Calculations on ordered Mg0.4Zn0.6O (space group R3m) with LAK yield a hole conductivity effective mass (directional harmonic mean) of 0.985 m_e.

Calculations on Mo6CaS8 (space group R-3) (+1.6% uniaxial strain along [0001]) with DFT (PBEsol) yield a lattice parameter a of 8.997 Å, a unit-cell edge length c of 11.47 Å, a volumetric mass density of 5.404 g/cc, an average nearest-neighbor distance of 2.429 Å, a shortest center-to-vertex distance in the Mo coordination polyhedron of 2.389 Å and a maximum first-shell bond length around molybdenum of 2.757 Å. Experiment gives unstrained Mo6CaS8 (rhombohedral, R-3) a = 9.19, c = 11.29 Å (hexagonal axes).

Calculations on ordered Ge0.75Si0.25 (space group P-6m2) (+3% axial strain along [0001] at fixed cross-section) with DFT (r2SCAN) yield an average nearest-neighbor distance of 2.438 Å, a shortest center-to-vertex distance in the Si coordination polyhedron of 2.429 Å and a maximum first-shell bond length around silicon of 2.442 Å.

Calculations on ordered LiFeP0.5As0.5 (space group P4mm) (ferromagnetic (110) sheets with alternating magnetization) with DFT (PBEsol) yield a density of states within about 0.4 eV of the Fermi energy of 0.468 states/eV per atom and a highest spin moment of any atom of 1.004 μB.

Calculations on Ta2Nb3CN4 (space group I4/mmm) with DFT (PBEsol) yield a lattice parameter a of 3.098 Å, a unit-cell edge length c of 22.15 Å, a volumetric mass density of 11.07 g/cc and an average nearest-neighbor distance of 2.166 Å.

With revPBE, we obtain for a sheet of TlGaTe2 (+0.75% uniaxial strain in its plane, at right angles to a shortest lattice vector) (remark: doubtful) an E_vac − E_VBM of 4.6 eV.

With LDA+SOC, we obtain for NiSe (space group P42/mmc) (+1.5% uniaxial strain along [001]) (remark: doubtful: the average over energy may be far from the value at the Fermi level itself, and can even change the other way) a density of states within about 0.2 eV of the Fermi energy of 0.748 states/eV per atom.

With PET-OMAD-S (machine-learned potential), we obtain for Ti3Ta3Ru4Cu2 (space group P-3m1) (biaxially strained by -1.2% in the (0001) plane) a V/N of 15 Å3/atom.